Calculated properties

compound; symmetry; theory; remark; result
SiGe; P3m1; GFN1-xTB (tight binding); -; volume per atom 23 Å3/atom
In3Cu5O4; C2/m; PBE+D3(BJ); doubtful: the average over energy may be far from the value at the Fermi level itself, and can even change the other way; electronic density of states near the Fermi level (within about 0.4 eV) 0.177 states/eV per atom
NbMoSe3Te; P3m1; rev-vdW-DF2; -; electronic density of states near the Fermi level (within about 0.2 eV) 0.654 states/eV per atom
FeCoNi2; Cmmm; rSCAN; -; "electronic density of states near the Fermi level (within about 0.2 eV) 0.627 states/eV per atom; average band velocity magnitude at EF 4.091 10⁵ m/s; spin polarisation of the electronic states near the Fermi level -59.54 %; largest single-site spin moment (m_max) 3.000 μB"